Relaxed structures from a DFT study of interstitial O near the interface of Al2O3 on GaN(0001)

They can include metastable forms and reference structures, such as a clean host or a free molecule. Learned potentials proposed many of the starting structures, and made any amorphous part.

A periodic cell (Al52Ga75H4N75O80, charge +2, net moment 2 μB), relaxed in r2SCAN:
286
Lattice="11.4785 0 0 -0.4415 11.47 0 -0.3313 -0.3754 23.6772" pbc="T T T"
N 8.74 2.5 0.042
O 7.885 5.616 0.03
N 0.795 10.11 0.015
N 2.525 4.022 0.069
N 10.929 4.808 0.091
N 6.978 8.585 0.127
N 6.543 0.207 0.216
N 0.326 1.715 0.181
N 4.769 6.275 0.163
N 1.687 7.074 0.228
N 3.911 9.38 0.167
Ga 7.336 3.782 0.317
N 10.044 7.866 0.259
N 9.157 10.924 0.259
Ga 5.147 1.498 0.652
Ga 2.155 2.208 0.688
Ga 4.303 4.486 0.747
Ga 2.547 10.641 0.72
Ga 8.302 0.76 0.83
Ga 10.467 3.031 0.755
Ga 1.222 5.256 0.777
Ga 9.658 6.068 0.803
Ga 6.502 6.852 0.789
Ga 3.478 7.593 0.802
Ga 0.358 8.386 0.807
Ga 5.664 9.863 0.806
Ga 10.972 11.357 0.782
Ga 8.694 9.123 0.869
N 7.496 4.243 2.235
N 5.136 1.398 2.647
N 2.115 2.21 2.661
N 10.494 2.973 2.714
N 4.308 4.49 2.713
N 1.212 5.27 2.721
N 9.667 6.074 2.731
N 6.508 6.881 2.721
N 3.441 7.559 2.738
N 0.375 8.345 2.74
N 5.636 9.883 2.741
N 2.533 10.606 2.684
N 10.962 11.38 2.727
N 8.306 0.625 2.759
N 8.733 9.081 2.789
N 7.291 3.259 3.01
Ga 3.389 0.896 3.343
Ga 6.501 0.19 3.374
Ga 0.379 1.694 3.359
Ga 2.517 3.99 3.361
Ga 10.943 4.751 3.401
Ga 7.911 5.795 3.4
Ga 4.757 6.281 3.373
Ga 1.676 7.049 3.386
Ga 10.108 7.854 3.399
Ga 6.949 8.651 3.417
Ga 3.865 9.356 3.365
Ga 0.803 10.116 3.398
Ga 9.209 10.844 3.401
Ga 8.901 2.265 3.515
Ga 5.385 3.1 3.467
N 6.52 0.183 5.316
N 3.419 0.926 5.296
N 0.351 1.69 5.31
N 2.532 3.984 5.312
N 10.939 4.742 5.338
N 7.849 5.517 5.283
N 4.759 6.287 5.309
N 1.663 7.04 5.327
N 10.067 7.804 5.334
N 6.969 8.592 5.345
N 3.867 9.355 5.31
N 0.783 10.101 5.335
N 9.19 10.871 5.341
N 8.772 2.432 5.4
N 5.598 3.207 5.359
Ga 7.403 3.722 5.935
Ga -0.083 -0.089 6.002
Ga 8.286 0.639 6.013
Ga 5.171 1.411 5.996
Ga 2.107 2.197 5.983
Ga 10.541 2.961 6.027
Ga 4.288 4.514 5.967
Ga 1.224 5.265 5.997
Ga 9.623 6.022 5.983
Ga 6.52 6.803 5.965
Ga 3.428 7.571 5.955
Ga 0.351 8.32 5.997
Ga 8.752 9.086 5.99
Ga 5.628 9.867 5.972
Ga 2.54 10.619 5.982
N -0.072 -0.098 7.947
N 8.292 0.655 7.939
N 5.174 1.437 7.917
N 2.099 2.196 7.932
N 7.416 3.737 7.878
N 4.308 4.514 7.886
N 9.608 6.016 7.913
N 6.543 6.81 7.889
N 3.427 7.573 7.893
N 0.349 8.309 7.937
N 8.769 9.086 7.925
N 5.632 9.877 7.907
N 2.533 10.624 7.92
N 10.53 2.95 7.96
N 1.218 5.259 7.955
Ga 8.739 2.449 8.544
Ga 5.636 3.231 8.506
Ga 4.768 6.305 8.498
Ga 6.981 8.614 8.522
Ga 3.863 9.36 8.548
Ga 6.511 0.192 8.583
Ga 3.418 0.924 8.598
Ga 0.357 1.661 8.645
Ga 2.567 3.973 8.555
Ga 10.909 4.75 8.594
Ga 7.842 5.522 8.559
Ga 1.681 7.055 8.58
Ga 10.069 7.785 8.592
Ga 0.792 10.079 8.62
Ga 9.202 10.873 8.596
N 5.637 3.252 10.424
N 4.784 6.324 10.409
N 6.994 8.662 10.445
N 6.492 0.247 10.518
N 3.399 0.923 10.541
N 8.744 2.453 10.472
N 2.604 3.971 10.504
N 7.818 5.532 10.51
N 10.074 7.753 10.535
N 3.856 9.374 10.48
N 9.222 10.886 10.531
N 0.351 1.633 10.627
N 10.882 4.746 10.555
N 1.702 7.03 10.554
N 0.804 10.02 10.576
Ga 7.397 3.719 11.043
Ga 1.232 5.218 11.001
Ga 10.48 2.928 11.136
Ga 4.382 4.558 11.062
Ga 6.514 6.864 11.071
Ga 3.492 7.587 11.09
Ga 8.777 9.109 11.092
Ga 5.638 9.916 11.063
Ga 8.286 0.672 11.183
Ga 5.147 1.521 11.17
Ga 2.127 2.212 11.209
Ga 0.344 8.239 11.248
Ga 2.541 10.61 11.209
Ga 9.539 6.021 11.268
Ga -0.507 11.272 11.302
H 8.335 0.634 12.716
O 1.131 5.035 12.829
O 6.587 7.383 12.83
O 4.78 1.95 12.936
O 7.325 3.367 12.861
O 4.794 4.791 12.895
O 3.881 7.503 12.889
O 9.079 8.971 12.917
O 5.347 9.988 12.873
O 1.826 2.454 13.044
O 10.404 3.009 13.067
O 9.038 6.14 13.117
O -0.243 10.719 13.093
O 2.566 10.845 13.088
O 0.237 7.866 13.152
Al 5.61 3.319 13.718
Al 8.144 7.679 13.652
Al 0.513 3.603 13.778
Al 5.298 8.375 13.8
Al 8.74 2.897 13.863
Al 4.034 6.058 13.914
Al 0.859 6.393 13.917
Al 4.179 10.884 13.922
Al 10.577 9.209 14.059
Al 1.141 11.155 14.296
Al 2.842 2.411 14.512
O 8.664 1.34 14.756
O -0.277 5.247 14.798
O 2.433 6.208 14.764
O 6.97 8.624 14.846
Al 9.357 5.741 14.883
O 5.535 0.469 14.993
O 4.103 3.628 14.957
O 4.249 9.416 14.961
O 5.088 6.852 15.061
O 9.67 7.631 15.081
O 0.421 0.798 15.17
O 3.036 0.764 15.221
O 6.646 2.98 15.201
O 8.989 4.021 15.157
O 0.731 9.644 15.223
O 9.45 10.245 15.216
Al 10.15 0.5 15.366
O 1.351 3.17 15.363
Al 7.023 1.18 15.569
O 7.551 5.955 15.63
Al 7.959 9.649 15.931
Al 6.511 7.321 16.11
Al 7.471 4.227 16.235
Al 4.5 0.847 16.473
Al 2.428 6.5 16.508
Al 0.624 1.978 16.62
Al -0.133 5.047 16.589
Al 4.077 9.164 16.648
O 7.252 11.102 16.55
Al 4.327 3.977 16.674
O 10.339 1.411 16.862
O 9.758 5.832 16.926
O 0.765 6.461 16.932
O 2.591 8.224 16.86
Al 1 9.137 16.878
Al 9.643 7.624 16.974
O 7.989 8.278 17.071
O 6.14 1.456 17.187
O 3.811 2.386 17.243
O 5.911 4.545 17.284
O 5.34 8.069 17.34
O 3.242 5.222 17.418
O 10.795 8.903 17.416
O 3.978 10.762 17.447
O -0.043 3.55 17.507
O 8.501 3.829 17.738
Al 9.564 2.473 18.004
Al 7.139 0.387 18.058
O 1.526 1.434 18.132
O 1.572 9.881 18.472
Al 9.089 5.382 18.608
O 8.479 1.213 18.755
Al 3.225 2.316 18.897
O 9.707 7.223 18.98
Al 5.078 7.698 19.048
Al 5.864 4.659 19.064
Al 10.279 9.317 19.081
Al 1.535 -0.007 19.204
O 5.908 10.815 19.242
O 2.119 3.698 19.349
O 8.691 10.136 19.341
Al 4.092 10.671 19.336
O -0.623 11.036 19.279
Al 0.297 3.478 19.375
Al 2.935 5.33 19.356
O 4.663 6.028 19.416
O 3.756 8.827 19.436
O 10.544 2.214 19.509
O 10.684 4.96 19.473
O 1.684 6.652 19.472
Al 9.861 0.505 19.637
O 3.398 0.625 19.591
O 4.801 3.319 19.631
O 7.505 5.262 19.568
Al 1.948 8.459 19.636
Al -0.186 6.681 19.786
Al 7.117 9.706 19.839
O 6.503 8.11 19.932
O 0.114 8.521 20.061
O 1.576 -0.256 21.127
O 6.73 2.141 21.333
O 0.529 3.634 21.315
O 3.078 5.133 21.299
O 3.985 10.647 21.319
O 9.327 0.645 21.381
Al 7.614 5.201 21.371
O 3.409 2.305 21.534
Al 5.209 2.97 21.45
O 10.795 6.35 21.544
O 2.037 8.67 21.461
Al 3.168 0.477 21.648
O 8.916 3.929 21.557
O 5.867 4.804 21.57
O 7.246 9.777 21.617
O 8.024 6.923 21.702
O 4.838 7.657 21.745
O 10.028 9.285 21.727
Al 0.476 9.611 21.737
Al 8.369 2.144 21.804
Al 2.235 3.654 21.846
Al 10.601 4.559 21.861
Al 6.631 8.095 21.858
Al 4.502 5.912 21.963
Al 3.666 9.023 21.98
Al 9.637 7.555 22.104
Al 8.769 10.499 22.114
H -0.022 1.319 22.837
H 6.243 -0.199 22.871
H 1.355 6.728 22.884
N 3.089 0.532 23.635
N 5.23 2.894 23.598

A periodic cell (Al52Ga75H4N75O80, charge +2, net moment 2 μB), relaxed in r2SCAN:
286
Lattice="11.4785 0 0 -0.4415 11.47 0 -0.3313 -0.3754 23.6772" pbc="T T T"
N 7 8.648 0.036
N 0.794 10.093 0.021
N 8.739 2.503 0.091
N 2.523 4.019 0.06
N 10.923 4.808 0.111
N 4.766 6.274 0.13
N 6.547 0.215 0.199
N 0.335 1.71 0.167
N 1.69 7.069 0.243
N 3.916 9.369 0.169
N 9.165 10.924 0.248
O 7.851 5.523 0.319
N 10.027 7.832 0.287
Ga 6.534 6.877 0.52
Ga 5.151 1.503 0.661
Ga 2.159 2.201 0.682
Ga 7.333 3.682 0.728
Ga 4.302 4.477 0.74
Ga 2.549 10.633 0.728
Ga 8.31 0.751 0.828
Ga 10.481 3.019 0.767
Ga 1.224 5.248 0.784
Ga 3.487 7.585 0.806
Ga 0.346 8.372 0.82
Ga 5.669 9.879 0.783
Ga 10.978 11.357 0.773
Ga 9.641 6.039 0.871
Ga 8.705 9.133 0.86
N 6.651 7.287 2.408
N 5.167 1.465 2.649
N 2.099 2.178 2.651
N 10.507 2.974 2.717
N 7.41 3.633 2.694
N 4.243 4.43 2.703
N 1.226 5.264 2.73
N 3.434 7.556 2.749
N 5.628 9.945 2.726
N 2.545 10.609 2.692
N 10.979 11.386 2.715
N 8.299 0.672 2.756
N 9.611 6.01 2.792
N 0.337 8.331 2.754
N 8.783 9.152 2.783
N 6.388 6.26 3.099
Ga 3.425 0.925 3.337
Ga 6.495 0.254 3.366
Ga 0.36 1.692 3.361
Ga 8.762 2.418 3.394
Ga 5.616 3.208 3.358
Ga 2.497 3.925 3.365
Ga 10.973 4.735 3.413
Ga 1.638 7.054 3.395
Ga 10.052 7.819 3.42
Ga 3.876 9.362 3.375
Ga 0.802 10.113 3.396
Ga 9.233 10.925 3.402
Ga 8.008 5.254 3.506
Ga 4.479 6.144 3.499
Ga 7.029 8.891 3.46
N 6.52 0.18 5.309
N 3.422 0.93 5.291
N 0.344 1.684 5.311
N 8.746 2.453 5.336
N 5.641 3.221 5.305
N 2.53 3.969 5.317
N 1.654 7.038 5.336
N 6.965 8.59 5.334
N 3.867 9.349 5.317
N 0.782 10.099 5.334
N 9.188 10.875 5.341
N 10.948 4.739 5.351
N 7.882 5.473 5.389
N 4.704 6.269 5.385
N 10.057 7.801 5.351
Ga 6.523 6.778 5.932
Ga -0.084 -0.091 6.003
Ga 8.29 0.665 5.982
Ga 5.179 1.435 5.961
Ga 2.098 2.185 5.984
Ga 10.514 2.951 6
Ga 7.403 3.692 6.009
Ga 4.295 4.459 5.981
Ga 1.229 5.253 6.007
Ga 9.64 6.02 6.018
Ga 3.401 7.582 5.995
Ga 0.343 8.322 6
Ga 8.756 9.09 6.002
Ga 5.62 9.875 5.981
Ga 2.54 10.626 5.976
N -0.076 -0.104 7.947
N 8.292 0.658 7.92
N 5.173 1.44 7.896
N 2.094 2.19 7.933
N 10.52 2.944 7.947
N 7.412 3.72 7.932
N 4.311 4.494 7.897
N 9.615 6.016 7.942
N 6.54 6.808 7.871
N 3.418 7.574 7.919
N 0.346 8.308 7.941
N 8.763 9.084 7.93
N 5.63 9.876 7.909
N 2.531 10.622 7.916
N 1.219 5.254 7.964
Ga 5.63 3.215 8.531
Ga 4.768 6.296 8.491
Ga 6.975 8.606 8.521
Ga 6.511 0.198 8.57
Ga 3.42 0.922 8.588
Ga 0.349 1.658 8.636
Ga 8.744 2.436 8.562
Ga 2.565 3.966 8.559
Ga 10.909 4.738 8.599
Ga 7.84 5.524 8.563
Ga 1.671 7.051 8.594
Ga 10.069 7.786 8.604
Ga 3.859 9.364 8.554
Ga 0.79 10.078 8.62
Ga 9.195 10.874 8.592
N 5.63 3.244 10.443
N 4.782 6.319 10.405
N 6.988 8.659 10.444
N 6.486 0.248 10.51
N 3.398 0.919 10.534
N 8.745 2.443 10.488
N 2.601 3.968 10.506
N 7.814 5.531 10.516
N 10.071 7.754 10.544
N 3.854 9.374 10.483
N 9.216 10.885 10.528
N 0.346 1.628 10.619
N 10.88 4.739 10.562
N 1.698 7.027 10.563
N 0.801 10.017 10.575
Ga 7.396 3.715 11.043
Ga 1.23 5.213 11.005
Ga 10.482 2.921 11.144
Ga 4.377 4.556 11.065
Ga 6.509 6.863 11.074
Ga 3.491 7.585 11.086
Ga 8.772 9.109 11.093
Ga 5.635 9.918 11.062
Ga 8.279 0.664 11.19
Ga 5.139 1.514 11.177
Ga 2.122 2.205 11.196
Ga 2.537 10.608 11.206
Ga 9.537 6.019 11.27
Ga 0.341 8.238 11.256
Ga -0.511 11.268 11.299
H 8.311 0.603 12.723
O 1.14 5.029 12.832
O 6.584 7.388 12.832
O 4.754 1.951 12.947
O 7.322 3.357 12.859
O 4.799 4.794 12.896
O 3.884 7.509 12.885
O 9.075 8.974 12.918
O 5.34 9.999 12.872
O 1.823 2.44 13.028
O 10.409 3.003 13.072
O 9.037 6.143 13.119
O -0.247 10.715 13.091
O 2.56 10.84 13.082
O 0.235 7.861 13.155
Al 5.61 3.318 13.716
Al 8.142 7.682 13.652
Al 0.524 3.593 13.777
Al 5.296 8.387 13.798
Al 8.741 2.899 13.862
Al 4.041 6.066 13.908
Al 0.864 6.389 13.918
Al 4.169 10.896 13.927
Al 10.573 9.206 14.061
Al 1.14 11.144 14.292
Al 2.866 2.393 14.475
O 8.671 1.342 14.753
O -0.271 5.243 14.798
O 2.442 6.209 14.759
O 6.968 8.633 14.844
O 4.107 3.619 14.949
Al 9.364 5.747 14.884
O 5.545 0.47 14.992
O 4.248 9.423 14.961
O 8.983 4.031 15.146
O 5.087 6.86 15.061
O 9.667 7.64 15.081
O 0.436 0.791 15.171
O 3.056 0.751 15.205
O 6.65 2.978 15.194
O 0.731 9.634 15.221
O 9.453 10.252 15.216
O 1.378 3.156 15.347
Al 10.162 0.507 15.361
Al 7.03 1.183 15.566
O 7.55 5.962 15.637
Al 7.96 9.66 15.927
Al 6.51 7.33 16.108
Al 7.466 4.23 16.222
Al 4.506 0.851 16.47
Al 2.436 6.512 16.499
O 7.253 11.11 16.549
Al 0.645 1.986 16.616
Al -0.118 5.067 16.588
Al 4.081 9.176 16.648
Al 4.306 3.974 16.662
O 10.352 1.436 16.846
O 9.766 5.841 16.911
O 0.766 6.5 16.902
O 2.602 8.231 16.862
Al 0.999 9.123 16.874
Al 9.638 7.635 16.977
O 7.985 8.292 17.072
O 6.141 1.466 17.184
O 3.81 2.385 17.247
O 5.893 4.54 17.262
O 5.339 8.073 17.34
O 3.228 5.222 17.416
O 10.792 8.913 17.419
O 3.974 10.771 17.45
O -0.002 3.571 17.497
O 8.506 3.83 17.717
Al 9.558 2.47 17.995
Al 7.139 0.397 18.055
O 1.536 1.428 18.129
O 1.564 9.876 18.474
Al 9.095 5.383 18.578
O 8.484 1.215 18.746
Al 3.237 2.316 18.905
Al 5.842 4.644 19.034
O 9.694 7.218 18.972
Al 5.074 7.696 19.042
Al 10.295 9.345 19.079
Al 1.543 -0.005 19.21
O 5.91 10.806 19.222
O 8.706 10.15 19.317
Al 4.095 10.672 19.339
O -0.618 11.057 19.306
Al 0.294 3.489 19.369
O 2.12 3.689 19.364
Al 2.919 5.329 19.351
O 4.656 6.024 19.42
O 3.755 8.826 19.433
O 10.544 2.228 19.494
O 10.68 4.967 19.452
O 7.488 5.258 19.515
O 1.668 6.651 19.461
O 3.401 0.626 19.604
O 4.801 3.319 19.646
Al 1.944 8.457 19.634
Al 9.86 0.53 19.654
Al -0.205 6.684 19.79
Al 7.134 9.701 19.789
O 6.524 8.098 19.902
O 0.106 8.523 20.066
O 1.588 -0.27 21.138
O 6.722 2.106 21.314
O 0.517 3.643 21.315
O 3.059 5.138 21.287
Al 7.608 5.16 21.283
O 3.99 10.638 21.319
O 9.321 0.665 21.397
Al 5.236 2.968 21.501
O 10.776 6.341 21.545
O 2.038 8.653 21.461
O 3.427 2.307 21.562
O 8.901 3.933 21.571
O 5.88 4.809 21.586
O 7.261 9.787 21.561
Al 3.178 0.474 21.657
O 7.991 6.855 21.745
O 4.844 7.657 21.717
O 10.011 9.255 21.742
Al 0.476 9.595 21.743
Al 2.23 3.65 21.837
Al 6.638 8.114 21.795
Al 8.331 2.155 21.873
Al 10.59 4.553 21.89
Al 4.491 5.911 21.916
Al 3.665 9.017 21.979
Al 9.614 7.525 22.131
Al 8.768 10.502 22.102
H -0.024 1.318 22.823
H 6.246 -0.179 22.854
H 1.358 6.726 22.899
N 3.096 0.522 23.64
N 5.273 2.9 23.655

A periodic cell (Al52Ga75H4N75O80, charge +1, net moment 1 μB), relaxed in r2SCAN:
286
Lattice="11.4785 0 0 -0.4415 11.47 0 -0.3313 -0.3754 23.6772" pbc="T T T"
N 0.799 10.118 0.018
N 8.766 2.385 0.08
N 2.527 4.014 0.065
N 10.928 4.803 0.114
N 6.531 0.204 0.219
N 0.327 1.71 0.183
N 4.767 6.268 0.164
N 1.674 7.069 0.242
N 6.95 8.626 0.156
N 3.899 9.371 0.181
N 10.093 7.896 0.289
N 9.168 10.873 0.268
O 7.981 6.002 0.582
Ga 5.104 1.46 0.673
Ga 2.15 2.203 0.695
Ga 7.276 3.478 0.666
Ga 2.538 10.638 0.738
Ga 8.314 0.686 0.848
Ga 10.46 3.011 0.777
Ga 4.309 4.465 0.758
Ga 1.244 5.238 0.794
Ga 3.455 7.587 0.813
Ga 0.383 8.42 0.836
Ga 5.644 9.893 0.826
Ga 10.969 11.356 0.79
Ga 6.359 7.005 0.937
Ga 8.693 9.1 0.902
Ga 9.871 6.147 0.965
N 7.394 3.741 2.624
N 5.178 1.458 2.658
N 2.11 2.216 2.665
N 10.499 2.993 2.721
N 4.306 4.51 2.713
N 1.229 5.275 2.735
N 3.43 7.577 2.748
N 2.541 10.638 2.702
N 10.953 11.39 2.732
N 8.287 0.702 2.771
N 9.664 6.052 2.838
N 6.492 6.844 2.819
N 0.36 8.355 2.769
N 8.723 9.104 2.82
N 5.643 9.881 2.761
Ga 3.427 0.95 3.348
Ga 5.635 3.231 3.334
Ga 7.842 5.522 3.325
Ga 6.502 0.209 3.376
Ga 0.354 1.709 3.361
Ga 8.727 2.496 3.371
Ga 2.549 3.985 3.365
Ga 10.968 4.744 3.437
Ga 4.727 6.285 3.408
Ga 1.668 7.059 3.401
Ga 3.865 9.374 3.378
Ga 0.801 10.137 3.411
Ga 9.184 10.905 3.41
Ga 10.076 7.857 3.452
Ga 6.956 8.627 3.461
N 6.517 0.196 5.317
N 3.424 0.948 5.301
N 0.346 1.703 5.313
N 8.738 2.484 5.318
N 5.646 3.238 5.285
N 2.54 3.993 5.317
N 7.848 5.528 5.285
N 4.749 6.3 5.337
N 1.661 7.052 5.343
N 3.866 9.367 5.323
N 0.785 10.118 5.347
N 9.185 10.897 5.35
N 10.95 4.754 5.366
N 10.065 7.831 5.375
N 6.968 8.612 5.38
Ga 4.313 4.503 5.939
Ga 11.392 -0.072 6.001
Ga 8.286 0.695 5.97
Ga 5.186 1.461 5.952
Ga 2.102 2.21 5.978
Ga 10.507 2.966 5.991
Ga 7.408 3.754 5.952
Ga 1.232 5.271 6.006
Ga 9.607 6.034 5.971
Ga 6.533 6.805 5.954
Ga 3.426 7.582 5.969
Ga 0.353 8.336 6.008
Ga 8.747 9.115 6.006
Ga 5.627 9.889 5.979
Ga 2.545 10.642 5.981
N -0.075 -0.089 7.949
N 8.292 0.678 7.916
N 5.175 1.459 7.892
N 2.095 2.206 7.932
N 10.517 2.956 7.942
N 7.414 3.748 7.896
N 4.315 4.515 7.873
N 9.605 6.028 7.915
N 6.544 6.82 7.893
N 3.425 7.583 7.907
N 8.765 9.103 7.942
N 5.63 9.893 7.916
N 2.533 10.636 7.923
N 1.22 5.267 7.966
N 0.351 8.319 7.95
Ga 8.736 2.46 8.545
Ga 5.637 3.239 8.508
Ga 2.573 3.982 8.546
Ga 4.77 6.307 8.489
Ga 6.976 8.624 8.523
Ga 3.862 9.372 8.548
Ga 6.51 0.214 8.564
Ga 3.424 0.938 8.582
Ga 0.349 1.674 8.631
Ga 10.904 4.754 8.58
Ga 7.842 5.535 8.562
Ga 1.679 7.063 8.588
Ga 10.067 7.794 8.591
Ga 0.79 10.092 8.619
Ga 9.194 10.892 8.59
N 5.633 3.255 10.431
N 4.782 6.326 10.408
N 6.487 0.258 10.508
N 3.4 0.927 10.532
N 8.741 2.458 10.478
N 2.604 3.977 10.5
N 10.878 4.748 10.55
N 7.814 5.537 10.518
N 10.07 7.757 10.539
N 6.988 8.671 10.451
N 3.855 9.38 10.481
N 9.216 10.895 10.532
N 0.345 1.638 10.619
N 1.7 7.033 10.563
N 0.8 10.024 10.576
Ga 7.394 3.724 11.049
Ga 1.228 5.218 10.998
Ga 10.478 2.932 11.137
Ga 4.38 4.562 11.064
Ga 6.511 6.872 11.071
Ga 3.492 7.592 11.087
Ga 8.773 9.115 11.091
Ga 5.633 9.929 11.063
Ga 8.279 0.678 11.182
Ga 5.141 1.525 11.171
Ga 2.123 2.214 11.189
Ga 2.538 10.614 11.201
Ga 9.538 6.023 11.268
Ga 0.34 8.241 11.251
Ga -0.51 11.276 11.301
H 8.314 0.629 12.715
O 1.117 5.022 12.825
O 6.585 7.385 12.834
O 4.763 1.946 12.948
O 7.319 3.357 12.867
O 4.794 4.787 12.9
O 3.89 7.513 12.886
O 9.077 8.966 12.919
O 5.338 10.005 12.875
O 1.835 2.44 13.023
O 10.406 2.997 13.072
O 9.035 6.131 13.122
O -0.247 10.707 13.093
O 2.558 10.826 13.079
O 0.228 7.85 13.154
Al 5.611 3.312 13.732
Al 8.145 7.673 13.655
Al 0.526 3.581 13.776
Al 5.3 8.392 13.8
Al 8.739 2.89 13.87
Al 4.044 6.067 13.905
Al 0.852 6.376 13.921
Al 4.162 10.903 13.934
Al 10.576 9.197 14.061
Al 1.143 11.124 14.297
Al 2.875 2.382 14.478
O 2.441 6.194 14.742
O 8.67 1.328 14.754
O -0.276 5.228 14.81
O 6.97 8.622 14.849
Al 9.353 5.729 14.89
O 5.555 0.466 15
O 4.122 3.605 14.964
O 4.252 9.425 14.965
O 5.083 6.858 15.066
O 9.653 7.62 15.086
O 3.072 0.726 15.191
O 0.441 0.771 15.177
O 6.652 2.968 15.215
O 8.976 4.016 15.16
O 0.725 9.608 15.221
O 9.454 10.24 15.217
O 1.385 3.134 15.337
Al 10.165 0.496 15.361
Al 7.037 1.172 15.584
O 7.54 5.943 15.653
Al 7.966 9.642 15.933
Al 6.508 7.319 16.117
Al 7.462 4.216 16.259
Al 4.516 0.835 16.48
Al 2.443 6.496 16.483
Al 0.646 1.981 16.615
Al -0.125 5.074 16.607
O 7.261 11.091 16.557
Al 4.328 3.956 16.688
Al 4.086 9.164 16.651
O 10.347 1.442 16.833
O 2.616 8.211 16.849
O 9.756 5.825 16.937
O 0.76 6.527 16.864
Al 0.989 9.066 16.872
Al 9.627 7.612 16.985
O 7.981 8.274 17.076
O 6.152 1.438 17.204
O 3.808 2.359 17.239
O 5.905 4.518 17.326
O 5.346 8.069 17.348
O 3.212 5.197 17.397
O 10.778 8.889 17.42
O 0.025 3.567 17.49
O 3.989 10.754 17.458
O 8.515 3.81 17.739
Al 9.553 2.442 18.01
Al 7.143 0.357 18.073
O 1.534 1.403 18.118
O 1.563 9.841 18.461
Al 9.085 5.357 18.628
O 8.491 1.18 18.755
Al 3.244 2.295 18.908
O 9.693 7.215 18.995
Al 5.843 4.63 19.133
Al 5.073 7.678 19.051
Al 10.273 9.293 19.091
Al 1.535 -0.037 19.188
Al 2.912 5.318 19.348
O 8.687 10.109 19.35
O 5.914 10.779 19.255
O -0.626 11.011 19.274
Al 0.304 3.468 19.364
O 2.124 3.675 19.352
O 10.707 4.959 19.436
O 4.626 6.015 19.387
O 1.663 6.639 19.447
O 3.754 8.812 19.441
Al 4.096 10.652 19.351
O 10.571 2.186 19.477
O 3.392 0.595 19.594
O 4.781 3.251 19.624
O 7.514 5.214 19.595
Al 1.944 8.441 19.64
Al 9.869 0.487 19.654
Al -0.201 6.667 19.804
O 6.506 8.062 19.942
Al 7.12 9.66 19.852
O 0.112 8.503 20.071
O 1.57 -0.289 21.119
O 6.738 2.13 21.341
O 0.529 3.615 21.311
O 3.037 5.142 21.299
O 3.978 10.629 21.329
O 9.33 0.607 21.389
O 5.775 4.769 21.434
Al 7.605 5.066 21.407
O 3.391 2.282 21.54
Al 5.205 2.93 21.485
O 9.003 3.811 21.465
O 2.035 8.641 21.468
O 10.775 6.312 21.551
O 7.253 9.726 21.627
Al 3.151 0.455 21.654
O 10.021 9.236 21.735
Al 0.47 9.584 21.743
Al 2.23 3.642 21.843
O 7.998 6.839 21.777
O 4.831 7.638 21.753
Al 8.368 2.109 21.857
Al 10.603 4.517 21.884
Al 6.629 8.046 21.884
Al 4.479 5.894 21.958
Al 3.662 9.006 21.995
Al 9.616 7.506 22.137
Al 8.77 10.459 22.124
H -0.027 1.315 22.839
H 6.229 -0.206 22.875
H 1.338 6.725 22.899
N 7.44 4.651 23.317
N 3.062 0.508 23.636
N 5.187 2.82 23.629
